We ran MS2 on Rb₂FeO₄ (rubidium ferrate(VI)) (space group Cmcm) (ferromagnetic order) (remark: doubtful: it includes the strain energy of another functional's geometry) and found that its E_form is -1.51 eV atom⁻¹. When C16H10ZnN4O2 (space group P-1) is calculated with r²SCAN+D3(BJ) (remark: doubtful), the electron effective mass m* is 6.23 m_e. When MnFeSn2 (space group P4/mmm) is calculated with PBEsol+SOC (remark: not the ground state), the electronic density of states near the Fermi level (within about 0.2 eV) is 1.106 states/eV per atom, the largest atomic spin magnetic moment is 2.537 μB and the maximum absolute local orbital moment is 0.068 μB. We ran r²SCAN+D3(BJ) on LuInTe₃ (space group Cmc2₁) and found that its electron effective mass m* is 0.31 m_e. When Co₂MnGa (space group P4/mmm) (ordered, space group P4/mmm, 67% unlike pairs) is calculated with SOGGA, the spin polarisation in the vicinity of the Fermi level is 48.23 % and the largest atomic spin magnetic moment is 2.919 μB. Measurements on Co2MnGa (L21, Fm-3m) find an ordered moment of 3 μB (for Mn). When Hf₃WCo₂Ge₃ (space group Amm2) is calculated with LDA, the theoretical band-gap energy is 0.00 eV. We ran r²SCAN+D3(BJ) on C₁₂H₈AgN₅O₃ (space group C2) (remark: doubtful) and found that its electron effective mass m* is 2.52 m_e. When IrPtNi₂Al₄ (space group R-3m) is calculated with AM05, the E_form is -0.81 eV atom⁻¹.